DFT results

When BaB2GeO6 [R-3, no. 148] (uniaxial strain ∥ [0001]: -0.75%) is calculated with PBEsol, the min. optical phonon freq. at Γ (imag. as negative) is 101.6 cm⁻¹, the mean high-frequency relative permittivity is 3.358, the mean long-wavelength refractive index is 1.833 and the birefringence n∥ − n⊥ relative to the optic axis is -0.115.